Computed values

formula  case  theory  remark  result
vitreous GeSe2  reaction Ge-Se + NH3 → Ge-NH2 + H-Se of one molecule with one Ge-Se bond, attack at the Ge of one GeSe4 unit, 2.35 Å bond taken as typical, leaving Se shared by 2 Ge with a bridging angle of 107°  r²SCAN+rVV10  a learned potential made the glass  zero-point correction to the energy of the molecule beside the bond before it reacts (relative to the free gas and the empty glass) 0.08 eV; zero-point correction to the reaction energy (from the free gas and the empty glass) -0.05 eV
vitreous In2O3  reaction In-O + H2S → In-SH + H-O of one molecule with one In-O bond, reaction at one typical 2.1 Å bond, where the attacked In has 5 O ligands and the departing O binds 4 In at 99°, 106° and 126° to that bond  r²SCAN+rVV10  a learned potential made the glass; other bonds change too; includes a lasting rearrangement of the glass  zero-point correction to the energy of the molecule beside the bond before it reacts (relative to the free gas and the empty glass) 0.13 eV; zero-point correction to the transition-state energy (relative to the free gas and the empty glass) 0.07 eV; zero-point correction to the reaction energy (from the free gas and the empty glass) 0.20 eV
densified amorphous SiO2  reaction Si-O + HCl → Si-Cl + H-O of one molecule with one Si-O bond, at one 1.65 Å bond picked for a low transition state, with the attacked Si bonded to 4 O, and the leaving O to 2 Si at an angle of 116° to the bond  r²SCAN+rVV10  the glass is a bond-switching model  zero-point correction to the energy of the molecule beside the bond before it reacts (relative to the free gas and the empty glass) 0.05 eV; zero-point correction to the reaction energy (from the free gas and the empty glass) 0.14 eV
vitreous As2Se3  reaction As-Se + HF → As-F + H-Se of one molecule with one As-Se bond, attack at the As of one AsSe3 unit, 2.41 Å bond taken as typical, leaving Se shared by 2 As with a bridging angle of 94°  r²SCAN+rVV10  a learned potential made the glass  zero-point correction to the energy of the molecule beside the bond before it reacts (relative to the free gas and the empty glass) 0.04 eV; zero-point correction to the reaction energy (from the free gas and the empty glass) -0.02 eV